We ran MS1 on RbK2P(110) (space group Fm-3m) (14.0-Å-thick slab) and found that its electron affinity (EA) is 1.84 eV. When ordered AgIn0.5Ga0.5Te2 (space group I-42m) is calculated with WC (remark: doubtful: it includes the strain energy of another functional's geometry), the E_f is -0.15 eV per atom. We ran SevenNet-l3i5 (machine-learned potential) on the neutral V_Co defect (next to 5 Fe and 3 Ge) in Fe2Co3Ge (space group P-3m1) (relative to the pure elements, supercell of 36 atoms) and found that its E_form is 1.28 eV. When the (100) surface of Ca3PdZn8 (space group C2/m) (13.1 Å film) is calculated with optB88-vdW, the vacuum work function is 2.42 eV. We ran HSE06 hybrid DFT on Mg6Ga5Al(001) (space group Immm) (6.4-Å-thick slab) (remark: doubtful) and found that its vacuum work function is 3.73 eV. When Y6In2O (space group Fm-3m) is calculated with r2SCAN meta-GGA, the length of lattice vector a is 9.682 Å. When HgPbO3 (space group R-3) is calculated with SCAN (remark: doubtful: it includes the strain energy of another functional's geometry), the E_f is -0.71 eV per atom. We ran rVV10 on ordered Hf0.5Ti0.5S2 (space group C2/m) and found that its softest optical mode frequency at q = 0 (negative if unstable) is -102.3 cm⁻¹. We ran MVS on YScTa2N4O2 (space group Cm) and found that its hole eff. mass (directional harmonic avg.) is 1.295 m_0. We ran vdW-DF-cx on the Ag_Pd defect in CaPd2Zn2 (space group P4/mbm) (1 of 12 replaced) and found that its electronic DOS in a window of about ±0.4 eV centered on the Fermi energy is 0.352 states/eV per atom. We ran TM on the Mn_Cr defect (site 2 of 3) in Cr3WMo2C6 (space group P3m1) (doped with 16.7% manganese) and found that its electronic DOS in a window of about ±0.4 eV centered on the Fermi energy is 0.342 states/eV per atom. When PtPd8Sn2 (space group Immm) is calculated with DFT (PBEsol), the mean atomic volume is 16.0 Å³ per atom. We ran r2SCAN meta-GGA on the (110) surface of HfTiCu (space group P4/nmm) (6.5 Å film) and found that its electronic DOS in a window of about ±0.2 eV centered on the Fermi energy is 1.339 states/eV per atom. When the Fe_Se defect in strontium selenite (space group Pnma) (1 of 8 replaced) is calculated with r2SCAN meta-GGA, the theoretical largest Eg near the Fermi energy is 1.024 eV and the theoretical energy gap between occupied and unoccupied states is 1.024 eV. When the (001) surface of RuRh2 (space group I4/mmm) (22.7 Å film) is calculated with HSE06 hybrid DFT, the electronic DOS in a window of about ±0.2 eV centered on the Fermi energy is 0.786 states/eV per atom. We ran MACE-MPA-0 (machine-learned potential) on the (001) surface of Si3C (space group Cmcm) (5.0 Å film) and found that its surface energy is 1.28 J/m². When Fe3Al2B2(100) (space group Cmmm) (7.2-Å-thick slab) is calculated with HSE06 hybrid DFT, the magnetic moment per atom is 0.83 μB per atom. We ran HSE06 hybrid DFT on VCu2(110) (space group I4/mmm) (8.8-Å-thick slab) and found that its vacuum work function is 4.13 eV. We ran HSE06 hybrid DFT on a (100) surface slab of Ta3V2C5 (t_film ≈ 9 Å, surface ∥ parent {211}_cubic) and found that its theoretical VBM–CBM gap is 0.00 eV. When ordered Cs0.6Rb0.4I(100) (space group C2/m) (7.6-Å-thick slab) is calculated with HISS (remark: doubtful: it includes the strain energy of another functional's geometry), the surface energy is 0.22 J/m². We ran HSE06 hybrid DFT on the Au_Hg defect in Li2HgSnTe4 (space group I-42m) (1 of 4 replaced) and found that its theoretical largest Eg near the Fermi energy is 1.030 eV and its theoretical energy gap between occupied and unoccupied states is 0.000 eV. We ran r2SCAN meta-GGA on Ta3W2Mo(11-20) (space group P3m1) (4.6-Å-thick slab) and found that its vacuum work function is 4.68 eV. When SrWO4 (space group C2/c) is calculated with vdW-DF, the theoretical largest Eg near the Fermi energy is 4.582 eV and the theoretical energy gap between occupied and unoccupied states is 4.582 eV. We ran DFT (PBEsol) on the (100) surface of SrPd2Si2 (space group I4/mmm) (6.4 Å film) and found that its electronic DOS in a window of about ±0.2 eV centered on the Fermi energy is 0.510 states/eV per atom.